DFT results

crystal	symmetry	case	theory	remark	result
perovskite-type CaTiO3 in which hafnium replaces 6 of the titanium atoms in 8 formula units	-	one quasi-random cell, stress-free, space group P1, pseudocubic axes a ≤ b ≤ c	PBEsol	not checked against measurements; the cell is polar, so this may be a frozen ferroelectric's response; includes local shifts around the defects	P_ion (formal charges) 5.6 μC cm⁻²
polar orthorhombic (Pca21) HfO2	-	(101) film at +1% biaxial strain	r2SCAN+rVV10	-	Z*(Hf), mean 5.21 e; Z*(O), mean -2.60 e
hydroxylated anatase TiO2(001), with 4.7 terminal OH per nm²	-	Ti atom (in Cl2Ti; bonded to 2 Cl, and to 2 O of the surface) of the adsorbed product of the step O-H* + O-TiCl3* → (O)2TiCl2* + HCl (earlier: TiCl4 binds at O-H and loses Cl as HCl), coverage 0.78 per nm²	HSE06 ΔSCF on r2SCAN+rVV10 geometries	its lab check passed, but had no case like this; the real surface's full reconstruction is left out; the product may have lower forms; less sure for a transition metal in a compound	titanium 2p3/2 core-electron binding energy shift (ΔCEBE) from the same level in the substrate -0.57 eV
reaction Ru(EtCp)(dmpd)* → Ru(cyclo[C(CHCH3)CHCHCHCH])(dmpd)* + H* on Ru(0001) precovered with 1.3 dmpd per nm²	-	1.59 nm² cell, dmpd: 2,4-dimethylpentadienyl	r2SCAN+rVV10//rev-vdW-DF2	the same calculation in rev-vdW-DF2 missed its lab check on clean surfaces' barriers; it binds differently on the clean surface	transition-state destabilisation relative to the clean surface, both energies referenced to the gas (positive = less stable) 0.61 eV
a-SiO2 (1.4 free OH nm⁻²)	-	etch step (*O)SiF3 + HF(g) → *OH + SiF4(g) (HF breaking the last Si-O back bond; once the site has reacted with 2 HF), at the Si that starts bonded to F at 1.56, F at 1.57, F at 1.58 and O at 1.59 Å, whose 1.59 Å bond breaks, 1.45 nm² cell	transition-state theory on rev-vdW-DF2//r2SCAN+rVV10	r2SCAN+rVV10 missed its lab check on barriers; one patch of a glass that a learned potential made; one site of one small amorphous model; the surface is metastable, as it has a lower form	base-10 logarithm of the reaction rate in s⁻¹ per unoccupied site, starting from the gaseous reactant at 1 Torr and 25 °C -7.1; base-10 logarithm of the reaction rate in s⁻¹ per unoccupied site, starting from the gaseous reactant at 1 Torr and 250 °C -3.0; base-10 logarithm of the reaction rate in s⁻¹ per unoccupied site, starting from the gaseous reactant at 1 Torr and 600 °C -0.8; log₁₀ of the surface reaction rate constant k (s⁻¹) from the adsorbed state at 25 °C -3.1; log₁₀ of the surface reaction rate constant k (s⁻¹) from the adsorbed state at 250 °C 3.9; log₁₀ of the surface reaction rate constant k (s⁻¹) from the adsorbed state at 600 °C 7.6
interstitial hydrogen in an a-HfO2 stack contacted on both sides by Ti3AlC(001) electrodes	-	0.9 Å from the electrode's outer plane at interface 1, 7.2×10¹³ per cm²	PBEsol	one site in one model; not checked against measurements	formation energy with EF at the electrode Fermi level, relative to H2 molecules -0.46 eV
polar o-ZrO2 with 18.8% of the cations replaced by Dy and 4.69% of the O sites left vacant as compensation	-	stress-free, one quasi-random Zr26Dy6O61 cell, single domain, axis 1 the long one and 3 along the polarization as counted from fluorite	r2SCAN	not checked against measurements; the polar phase is strongly distorted; a more distorted form of the stress-free polar phase is lower	elastic constant C11 299 GPa; elastic constant C22 369 GPa; elastic constant C33 370 GPa; elastic constant C23 127 GPa; elastic constant C13 96 GPa; elastic constant C12 121 GPa
gas-phase dissociation CF3CH=CHCF3⁻ → CF3CHCH⁻ + CF3	-	parent molecule: (E)-1,1,1,4,4,4-hexafluoro-2-butene	ωB97M-V//ωB97X-D3(BJ)	not checked against measurements	ΔE_diss(0 K) 3.56 eV
clean Cu2O(111)	-	ordered monolayer of the phosphonic acid C6H6F9O3P (R-PO(OH)2 → RPO3H* + H*, R = 1H,1H,2H,2H-perfluorohexyl, H* on a surface anion), 3.23 molecules per nm², 1 per cell	rev-vdW-DF2	this kind of calculation missed its lab check; a non-stoichiometric surface may be more stable; includes a rearrangement of the surface	monolayer height, measured from the uncoated surface's highest atom to the molecules' highest atom with H omitted 9.4 Å
a free-standing (101) film of 8 cation layers cut from polar orthorhombic (Pca21) ZrO2	-	polar axis c, with 3 NH3 taken up on each face per 37 Å² cell	r2SCAN+rVV10	not checked against measurements; it may have no barrier to the lower form; only metastable	Δd_7,8/d_bulk (cation layers counted from the positive-polarization face) -4.6 %
bare copper(111)	-	reaction HBpin → B(pin)* + H* (HBpin = pinacolborane), 0.88 nm² cell	r2SCAN+rVV10	-	transition-state Bader charge of the reacting B atom 1.62 e; transition-state Bader charge of the reacting H atom -0.24 e
amorphous In-Zn mixed oxide with a molar In-to-Zn ratio of 1:1	-	O atom (bonded to 2 In and 1 Zn; 3.79 Å from the defect) at an O vacancy (charge 0; the missing O was bonded to 3 In and 1 Zn; nearest metals Zn at 1.9 Å, In at 2.1 Å, In at 2.2 Å, In at 2.7 Å and Zn at 3.3 Å)	r2SCAN	such values missed their lab check; a learned potential made the glass; the structure isn't a minimum in HSE06; it may ionize in a larger cell; the sign means little, as η is near 1	oxygen-17 quadrupolar coupling C_Q 3.63 MHz; asymmetry parameter η of the electric field gradient tensor 0.97
complex between the products Rh(CH2CHCH2)2I and CH3CHCH2 of the gas-phase Rh(CH2CHCH2)3 + HI protolysis	-	singlet	ωB97X-D3(BJ)	-	Rh-C internuclear distance for the bond broken in going from reactants to products 2.28 Å; Mayer bond order of the Rh–C bond broken in the reaction 0.88; H-I internuclear distance for the bond broken in going from reactants to products 2.94 Å; Mayer bond order of the H–I bond broken in the reaction 0.00; Rh-I bond distance (bond that forms during the reaction) 2.68 Å; Mayer bond order of the new Rh–I bond made by the reaction 0.79
second intermediate in the aqueous cleavage of the Si-N bond of Si(NH2)2F-NHSiH3 (a cluster model of silicon nitride) by F⁻ with NH4⁺	-	3 further explicit waters, etchant at 1 mol/L, its parts already together, associative path; at this point: adduct	B3LYP-D4/C-PCM	-	r(Si–N_leaving) 1.860 Å
hydrogen-terminated Si(001)-2×1 surface with SB steps in the non-rebonded configuration	-	reaction H* + H* → H2(g) (recombinative desorption) at two neighbouring atoms of a step's edge (Ge-H and Ge-H), 4.73 nm² cell	HSE06-D3(BJ)//r2SCAN+rVV10	not checked against measurements; a state with two lone dangling bonds may have a lower, spin-polarized form	ΔE_rxn (adsorbed products, before desorption) 1.86 eV
monoclinic InGaZnO4	P2/m	N_O, Ga and Zn ordered in rows, charge 0, spin 1/2, on the O site with 2 Ga and 2 Zn at a mean 2.03 Å, about Cs symmetry, nucleus: In with 6 O at 2.14 to 2.22 Å, 3.22 Å from the atom with the most spin	PBEsol on HSE06 geometries	the isotropic part lacks core polarization	¹¹⁵In isotropic hyperfine constant -20.7 MHz; axial component of the ¹¹⁵In hyperfine tensor, (A∥ − a_iso)/2 -0.14 MHz